Computed values

Calculations on a SiC(110) [F-43m]/CuAlTe2(110) heterostructure with r²SCAN+rVV10 with HSE06 band edges yield an Ev(film) - Ev(substrate) of -0.84 eV and an Ec(film) - Ec(substrate) of -0.73 eV.
Calculations on Pt2Si(101) on SiO2(001) [I-42d] with r²SCAN+rVV10 with HSE06 band edges (remark: this method failed a lab check: a barrier's change between two metals on one substrate) yield an n-type barrier height of 3.72 eV and a p-type barrier height of 4.10 eV.
As measured, W on Ge has a Schottky barrier for electrons of 0.48 eV (300 K, n-type; average where reported values spread). With r²SCAN with HSE06 band edges, we obtain for W deposited on Ge(100) an n-type barrier height of 0.66 eV and a p-type barrier height of -0.01 eV.
With HSE06 with spin–orbit coupling, we obtain for the ZnTe0.3125Se0.6875–Hg0.4375Zn0.5625S0.5625Se0.4375 heterointerface, pseudomorphic on ZnTe0.3125Se0.6875(001) an Ec(second layer) - Ec(first layer) of -0.997 eV, an Ev(first layer) - Ev(second layer) of 0.460 eV, a calculated energy gap of the first layer of 1.869 eV and a calculated energy gap of the second layer of 1.333 eV.
With HSE06, we obtain for N substituting for Ge or Si at the C49-TiSi2(010)/Si0.5Ge0.5(001) interface (impurity sheet density 1.62×10¹⁴ cm⁻²) (remark: another sort of site lies lower; an idealized interface; the same calculation in r2SCAN failed its lab check) a segregation energy from bulk Si0.5Ge0.5 of -2.44 eV, an interface segregation energy relative to bulk C49-TiSi2 of -2.35 eV, a dopant partitioning energy, C49-TiSi2 relative to Si0.5Ge0.5 of -0.08 eV and a change in n-type Schottky barrier height (doped − undoped) of -0.01 eV.
Calculations on an Ag(110) contact to monolayer antimonene with r²SCAN+rVV10 with HSE06 band edges (remark: this method failed a lab check: a barrier's change between two contacts, against spectra) yield an n-type barrier height of 0.629 eV and a p-type barrier height of 0.84 eV.
With r²SCAN+rVV10, we obtain for Ir(111) on La2SiO5(−101) (X1 oxyorthosilicate structure) an interfacial distance of 2.08 angstrom.
Calculations on a Na2Se(111)/hexagonal CdS(0001)A stack with r²SCAN+rVV10 yield a work of interfacial separation of 0.71 J/m2, a shortest distance across the interface of 2.77 angstrom and an interface dipole Δ of -1.95 eV.
Calculations on Ti3Pt deposited on AlGaSb2(001) with r²SCAN with HSE06 band edges (remark: this method failed its lab check) yield an n-type barrier height of 0.60 eV and a p-type barrier height of 0.25 eV.
Experimentally, Re on GaN has a Schottky barrier for electrons of 0.82 eV (1.5e+17 carriers per cm³, n-type, ideality factor 1.1). With r²SCAN with HSE06 band edges, we obtain for Re deposited on GaN(000-1) (remark: this method failed its lab check) an n-type barrier height of 0.57 eV and a p-type barrier height of 2.58 eV.
With r²SCAN+rVV10, we obtain for Sr(111) on LaScO3(001) (orthorhombic perovskite structure) (remark: this method failed a lab check: a work of adhesion's change between two substrates) a Young–Dupré contact angle of 0 deg.
With r²SCAN with HSE06 band edges, we obtain for CaSi deposited on Si(100), with segregated As (remark: this method failed its lab check) an n-type barrier height of 0.27 eV and a p-type barrier height of 0.85 eV.